{"formula": "Pb2CdSnTe4", "sg": "#10", "xc": "WC", "remark": "doubtful: it includes the strain energy of another functional's geometry", "formation energy from the elements [eV atom⁻¹]": -0.30}
{"formula": "BeHgZn2Te4", "sg": "#82", "xc": "HSE06", "formation energy from the elements [eV atom⁻¹]": -0.48}
{"formula": "Ag3PtCu2Al2", "sg": "#69", "xc": "PET-MAD-S 1.6 (machine-learned potential)", "formation energy from the elements [eV atom⁻¹]": -0.18}
{"formula": "TiAgGa", "sg": "#38", "xc": "HSE06", "formation energy from the elements [eV atom⁻¹]": -0.18}
{"formula": "Al5As4Sb", "sg": "#119", "xc": "r2SCAN+D3(BJ)-ATM", "formation energy from the elements [eV atom⁻¹]": -0.51}
{"formula": "TiTaMo6", "sg": "#38", "xc": "HSE06", "formation energy from the elements [eV atom⁻¹]": -0.11}
{"formula": "Sc3HfTa2P6", "sg": "C2/m", "xc": "PET-OMAD-S (machine-learned potential)", "formation energy from the elements [eV atom⁻¹]": -1.24}
{"formula": "BaSr3Te4", "sg": "#221", "xc": "PBEsol+D3", "formation energy from the elements [eV atom⁻¹]": -1.84}
{"formula": "CaRhSi5", "sg": "#123", "xc": "HSE06", "formation energy from the elements [eV atom⁻¹]": -0.14}
{"formula": "TaTi3C2N2", "sg": "#187", "xc": "LDA", "remark": "doubtful: it includes the strain energy of another functional's geometry", "formation energy from the elements [eV atom⁻¹]": -1.50}
{"formula": "HgPbCl6", "sg": "R-3", "xc": "PBEsol", "formation energy from the elements [eV atom⁻¹]": -0.64}
{"formula": "HfNb3C4", "sg": "#221", "xc": "LDA", "formation energy from the elements [eV atom⁻¹]": -0.73}